Simulation summary

crystal; space group; case; theory; isotropic ¹³C hyperfine coupling constant [MHz]; dipolar part of the ¹³C hyperfine interaction, (A∥ − A_iso)/2 [MHz]; Voronoi atomic spin population ρ [electrons]; s contribution to the site's PAW-sphere spin magnetisation [electrons]
4H-carborundum; P6₃mc, #186; W atom occupying a Si lattice site, 4H polytype, charge -1, spin 3/2, on the hexagonal site of Si, about C3v symmetry, nucleus: C with 4 Si at 1.88 to 1.90 Å, 3.6 Å from the atom with the most spin, mean of 3 alike; HSE06 hybrid DFT; 5.48; 0.33; 0.005; 0.002